At the r²SCAN+U level, Ce₄O₉Th (I4̄, tetragonal) shows a mean Bader charge (Ce) of 2.29 e, a mean Bader charge (Th) of 2.76 e and a mean Bader charge (O) of -1.33 e.
At the r²SCAN+rVV10 level, C4H6O6Zn (P21/c) shows a mean Bader charge (Zn) of 1.43 e, a mean Bader charge (H) of 0.47 e, a mean Bader charge (C) of 0.84 e and a mean Bader charge (O) of -1.27 e.
According to r²SCAN+U, Ag6CoF12 (P-1) has a mean Bader charge (Ag) of 1.06 e, a mean Bader charge (Co) of 1.97 e and a mean Bader charge (F) of -0.70 e.
According to r2SCAN meta-GGA, Ga₉Ni₃Sc₂ (C2/c, monoclinic) has a mean Bader charge (Sc) of 1.46 e, a mean Bader charge (Ni) of -0.58 e and a mean Bader charge (Ga) of -0.13 e.
According to r2SCAN meta-GGA, KNbO3 (P4mm) has a mean Bader charge (K) of 0.84 e, a mean Bader charge (Nb) of 2.86 e and a mean Bader charge (O) of -1.23 e.
At the r2SCAN meta-GGA level, Ag₂AlMg₆ (Immm, orthorhombic) shows a mean Bader charge (Mg) of 1.36 e, a mean Bader charge (Ag) of -2.76 e and a mean Bader charge (Al) of -2.64 e.
At the r²SCAN+U level, Co₂La₃O₁₂SrTi₂ (C222, orthorhombic) shows a mean Bader charge (Sr) of 1.63 e, a mean Bader charge (La) of 2.17 e, a mean Bader charge (Co) of 1.59 e, a mean Bader charge (Ti) of 2.35 e and a mean Bader charge (O) of -1.33 e.
According to r²SCAN+rVV10, Br₂H₃I (Cmc2₁, orthorhombic) has a mean Bader charge (H) of 0.13 e, a mean Bader charge (I) of 0.01 e and a mean Bader charge (Br) of -0.20 e.
At the r2SCAN meta-GGA level, SrRhPd2Ga4 (R-3m) shows a mean Bader charge (Sr) of 1.37 e, a mean Bader charge (Rh) of -0.69 e, a mean Bader charge (Pd) of -0.78 e and a mean Bader charge (Ga) of 0.22 e.
According to r2SCAN meta-GGA, HfO₄Sr₂ (P4₂/ncm, tetragonal) has a mean Bader charge (Sr) of 1.59 e, a mean Bader charge (Hf) of 2.66 e and a mean Bader charge (O) of -1.46 e.
At the r2SCAN meta-GGA level, Ge₂La₂Sc (P4/mbm, tetragonal) shows a mean Bader charge (La) of 1.23 e, a mean Bader charge (Sc) of 0.87 e and a mean Bader charge (Ge) of -1.67 e.
At the r2SCAN meta-GGA level, Ag2SnSe2 (R-3m) shows a mean Bader charge (Ag) of 0.28 e, a mean Bader charge (Sn) of 0.97 e and a mean Bader charge (Se) of -0.76 e.
According to r2SCAN meta-GGA, SrAuGe (P63/mmc) has a mean Bader charge (Sr) of 1.46 e, a mean Bader charge (Au) of -1.05 e and a mean Bader charge (Ge) of -0.41 e.
At the r2SCAN meta-GGA level, GaN₄TaZn₂ (Pmn2₁, orthorhombic) shows a mean Bader charge (Zn) of 1.13 e, a mean Bader charge (Ga) of 1.67 e, a mean Bader charge (Ta) of 2.51 e and a mean Bader charge (N) of -1.61 e.
At the r2SCAN meta-GGA level, AgGa₃Pt₄Sr₂ (P4̄m2, tetragonal) shows a mean Bader charge (Sr) of 1.43 e, a mean Bader charge (Pt) of -1.06 e, a mean Bader charge (Ag) of -0.07 e and a mean Bader charge (Ga) of 0.48 e.
According to r2SCAN meta-GGA, Al₉HfLi₂ (P4/mmm, tetragonal) has a mean Bader charge (Li) of 0.85 e, a mean Bader charge (Hf) of 0.71 e and a mean Bader charge (Al) of -0.27 e.
According to r²SCAN+rVV10, Cl₅Cs₂Dy (Pnma, orthorhombic) has a mean Bader charge (Cs) of 0.88 e, a mean Bader charge (Dy) of 2.11 e and a mean Bader charge (Cl) of -0.77 e.
At the r²SCAN+rVV10 level, C₂₈H₃₄N₈O₄Se₂ (P1̄, triclinic) shows a mean Bader charge (C) of 0.45 e, a mean Bader charge (H) of 0.06 e, a mean Bader charge (O) of -1.23 e, a mean Bader charge (N) of -1.30 e and a mean Bader charge (Se) of 0.35 e.
According to r2SCAN meta-GGA, HfIrPtRh (Pmmm, orthorhombic) has a mean Bader charge (Hf) of 1.89 e, a mean Bader charge (Rh) of -0.37 e, a mean Bader charge (Ir) of -0.72 e and a mean Bader charge (Pt) of -0.81 e.
According to r2SCAN meta-GGA, Mg₂NiSi (P6₃/mmc, hexagonal) has a mean Bader charge (Mg) of 1.52 e, a mean Bader charge (Ni) of -1.99 e and a mean Bader charge (Si) of -1.05 e.
According to r2SCAN meta-GGA, La₂P₃Pt₄ (I4̄m2, tetragonal) has a mean Bader charge (La) of 1.70 e, a mean Bader charge (Pt) of -0.61 e and a mean Bader charge (P) of -0.31 e.
At the r2SCAN meta-GGA level, ordered Fe₇Ga₀.₅Al₀.₅ (Cmmm, orthorhombic) shows a mean Bader charge (Fe) of -0.09 e, a mean Bader charge (Ga) of -0.15 e and a mean Bader charge (Al) of 1.37 e.
At the r²SCAN+rVV10 level, C₁₀H₄Cl₂N₄S₄ (P2₁/c, monoclinic) shows a mean Bader charge (C) of 0.39 e, a mean Bader charge (H) of 0.07 e, a mean Bader charge (N) of -1.34 e, a mean Bader charge (S) of 0.38 e and a mean Bader charge (Cl) of -0.17 e.
According to r2SCAN meta-GGA, ordered Nb₅Sn₁.₅Ge₁.₅ (Fmm2, orthorhombic) has a mean Bader charge (Nb) of 0.63 e, a mean Bader charge (Sn) of -0.99 e and a mean Bader charge (Ge) of -1.11 e.